First-principles data

formula & space group & case & method & result \\
\hline
β-SrSi2 & - & (100) facet, 6.6 Å thick & PBEsol & work function 3.48 eV \\
Cu4OS & P-43m & (110) facet, 9.6 Å thick & PBEsol & mean distance to the nearest neighbour 1.962 Å; distance between the film's outermost nuclei 6.365 Å; shortest distance between two atoms 1.873 Å \\